| compound | space group | case | functional | ΔE relative to the C2/m ordered structure (50% unlike pairs) [meV/atom] |
|---|---|---|---|---|
| monoclinic scandium indium nitride Sc2InN3 | C2/m | C2/m chemical order, 44% hetero-pairs | MACE-MPA-0 (machine-learned potential) | -2.936 |
| AlSc2N3 | C2/m | - | PET-MAD-S 1.6 (machine-learned potential) | -53.12 |